compound  space group  system  theory  remark  result
zinc-blende SiGe  F-43m  C on Si's site next to a vacancy of Si, an ordered alloy, charge +1, spin 1/2, about Cs symmetry, nucleus: Si with 4 Ge at 2.40 to 2.41 Å, 6.12 Å from the atom with the most spin, mean of 2 alike  r2SCAN on HSE06 geometries  sensitive to the k-mesh; the isotropic part lacks core polarization  ²⁹Si Fermi contact term -10.2 MHz; axial component b of the ²⁹Si hyperfine tensor (A∥ = a + 2b) -1.76 MHz
beta-Ga2O3  C2/m  C on O's site, charge +3, spin 1/2, on the O site with 3 Ga at a mean 1.91 Å, about C1 symmetry, nucleus: Ga with 5 O at 1.88 to 2.04 Å, 2.48 Å from the atom with the most spin  HSE06  this charge is never the stable one; the isotropic part lacks core polarization  smallest-magnitude principal value of the ⁶⁹Ga hyperfine tensor -17.1 MHz; middle principal value of A(⁶⁹Ga) by magnitude -37.8 MHz; largest-magnitude principal value of the ⁶⁹Ga hyperfine tensor -40.2 MHz
Sn(OH)⁺ + OH⁻ channel in the electron-impact ion-pair dissociation of gas-phase Sn(OH)2  -  -  r2SCAN-D4//ωB97X-D3(BJ)  not checked against measurements  Eth (thermochemical, 0 K) 9.23 eV
P21/c Hf0.5Zr0.5O2 with 3.12% of the cations replaced by Zn, charge-balanced by O vacancies at 1.56% site concentration  -  stress-free, one quasi-random Zr16Hf15ZnO63 cell  r2SCAN+rVV10  -  monoclinic cell angle 99.3 deg; cell volume per cation 34.64 Å³
gas-phase reaction HfCpCl3 + C6H5OH → Hf(OC6H5)Cl3 + CpH  -  second reactant: a molecular model of a phenolic hydroxyl; surface modeled: an oxidised carbon mask, or a resist  transition-state theory with Eckart tunneling on r2SCAN-D4//ωB97X-D3(BJ)  not checked against measurements  log₁₀ of the rate coefficient in cm³ molecule⁻¹ s⁻¹ at 100 °C in the high-pressure limit -24.0; log₁₀ of the rate coefficient in cm³ molecule⁻¹ s⁻¹ at 200 °C in the high-pressure limit -22.4; log₁₀ of the rate coefficient in cm³ molecule⁻¹ s⁻¹ at 300 °C in the high-pressure limit -21.3; log₁₀ of the rate coefficient in cm³ molecule⁻¹ s⁻¹ at 400 °C in the high-pressure limit -20.5
ABC-type thermal ALD of CoSi (A = Co(acac)3, B = SiCl4, C = H2) on the Co,Si-terminated CoSi(100) surface  -  doses: 10 Pa for 2 s then 100 Pa for 10 s then 100 Pa for 10 s, with 5 s purges, acac: acetylacetonate  a mean-field microkinetic model on rev-vdW-DF2 (worse than guessing on published processes)  this model missed its lab check; the model has no sink for the precursor's carbon, so any that stays limits growth; some by-products' volatility is assumed; self-limited growth, with solid SiC favoured; not yet steady  net Co loading per cycle at T = 300 °C 0.31 atoms/nm²; net Si loading per cycle at T = 300 °C 0.32 atoms/nm²
amorphous InGaZnO4 (a-InGaZnO4)  -  O atom (bonded to 2 In and 1 Ga; 3.48 Å from the defect) at an O vacancy holding one H (charge -1; as H on metal; the missing O was bonded to 2 Ga and 1 Zn; nearest metals In at 2.0 Å, In at 2.1 Å, In at 2.4 Å, Ga at 2.8 Å and Ga at 3.5 Å)  LAK on r2SCAN geometries  such values missed their lab check; a learned potential made the glass; it may ionize in a larger cell; metals trap two of the electrons, and in HSE06 such forms are almost never as stable as charge +1  nuclear quadrupole coupling constant C_Q of ¹⁷O 4.57 MHz
amorphous phase of In-Ga-Zn-O with 1:3:2 cation stoichiometry  -  O atom (neighbours Ga at 1.87 Å (which has 4 O), Ga at 1.92 Å (3 O), In at 2.09 Å (5 O); 2.3 Å from the defect) at an O vacancy (charge 0; the missing O was bonded to 1 In, 1 Ga and 1 Zn; nearest metals Ga at 1.4 Å, Zn at 1.6 Å, In at 2.4 Å, Ga at 3.1 Å and In at 3.4 Å)  r2SCAN with half a core hole  such values missed their lab check; a learned potential made the glass  ΔE_onset (O K-edge XAS, relative to the same atom without the defect) -1.05 eV; shift in the center of gravity of the O K-edge absorption relative to the same atom without the defect -0.50 eV